First-principles data

| Formula | Symmetry | Theory | Remark | net magnetic moment μ [μB/atom] |
|---|---|---|---|---|
| La10Sb3Te3 | P-62m | r2SCAN+rVV10 | - | 0.00 |
| Sr2CuO2Cl | R-3m | DFT (r2SCAN) | - | 0.00 |
| TmNi2Si2 | I4/mmm | DFT (r2SCAN) | 4f moments left out | 0.00 |
| Nb6Mo5Ru | Immm | DFT (r2SCAN) | - | 0.00 |
| Hf9Re4O3 | P63/mmc | r2SCAN+rVV10 | - | 0.00 |
| NdLu2Ni9 | R-3m | DFT (r2SCAN) | 4f moments left out | 0.16 |
| ZrTaCN | P4/mmm | DFT (r2SCAN) | - | 0.00 |
| Ni2SnO4 | Fd-3m | r2SCAN+U | - | 0.00 |
| MgZnGa | C2/m | DFT (r2SCAN) | - | 0.00 |
| Ba3Np2O7 | I4/mmm | DFT (r2SCAN) | the magnetic order is undecided | 0.00 |
| PdSiSe3 | C2/m | r2SCAN+rVV10 | - | 0.00 |
| Gd2S3-type Sc2O3 | Pnma | DFT (r2SCAN) | - | 0.00 |
| Ca2Bi | I4/mmm | r2SCAN+rVV10 | - | 0.00 |
| Cu2HgSiSe3S | Cm | DFT (r2SCAN) | - | 0.00 |
| Pt3Te2 | R32 | r2SCAN+rVV10 | - | 0.00 |
| Pd2Ag2Zn | I4/mmm | DFT (r2SCAN) | - | 0.00 |